Calculated properties

Cu2Sb2S5 (P-3m1)
functional: LDA
remark: doubtful: it includes the strain energy of another functional's geometry
formation energy: -0.24 eV/atom

In2Al3N2As3 (R3m)
functional: PBEsol
formation energy: -0.20 eV/atom

K5Cl4I (P4/mmm)
functional: PET-MAD-S 1.6 (machine-learned potential)
formation energy: -2.03 eV/atom

Pb2BiTaO6 (Amm2)
functional: SevenNet-0 (machine-learned potential)
formation energy: -1.74 eV/atom